Task: estimate the r2SCAN result for the rutile germanium(IV) oxide(110) surface (O-terminated, with Ge2O2 beneath).
Answer: outer atoms move out from slab middle (O) 0.06 Å

Q: What does r2SCAN give for the (110) surface of half-Heusler YAuSn (F-43m) (ending in YAuSn over YAuSn)?
A: The outer atoms move out from slab middle (Y) is -0.04 Å, the outer atoms move out from slab middle (Au) is -0.09 Å and the outer atoms move out from slab middle (Sn) is 0.20 Å.

Task: estimate the r2SCAN result for the MnAl2(010) surface (Cmcm) (Al-terminated, with Mn beneath).
Answer: outer atoms move out from slab middle (Al) 0.12 Å

Task: estimate the r2SCAN result for the Gd3Ir(001) surface (Pnma) (terminated by 2 Gd, with Gd beneath).
Answer: outer atoms move out from slab middle (Gd) -0.12 Å

Q: What does r2SCAN give for the YRh4Ga2Al(10-11) surface (R-3m) (terminated by half a layer of Y, with Rh beneath)?
A: The outer atoms move out from slab middle (Y) is 0.07 Å.

Q: What does r2SCAN give for the LaPdAs(0001) surface (P63/mmc) (terminated by half a layer of La, with PdAs beneath)?
A: The outer atoms move out from slab middle (La) is -0.38 Å.

Task: estimate the r2SCAN result for the (01-12) surface of MgSnF6 (R-3) (ending in half a plane of F over 2 F and MgSn).
Answer: outer atoms move out from slab middle (F) 0.06 Å

Q: What does r2SCAN give for the monoclinic Ta6S(20-1) surface (terminated by 2 Ta, with 2 Ta and Ta beneath)?
A: The outer atoms move out from slab middle (Ta) is -0.25 Å.